DFT results

| formula | space group | system | theory | remark | relaxation energy (charge 0, from the geometry of charge -1) [eV] | Huang Rhys factor (charge 0, from the geometry of charge -1) | effective phonon energy (charge 0, along the 0/-1 configuration coordinate) [meV] | relaxation energy (charge -1, from the geometry of charge 0) [eV] | Huang Rhys factor (charge -1, from the geometry of charge 0) | effective phonon energy (charge -1, along the 0/-1 configuration coordinate) [meV] |
|---|---|---|---|---|---|---|---|---|---|---|
| alpha-Al2O3 | R-3c | Nb on Al's site, net spin 2 μB at charge 0 and 3 μB at charge -1 | DD-r2SCAN | such values missed their lab check | 1.16 | 13 | 79 | 1.14 | 13 | 76 |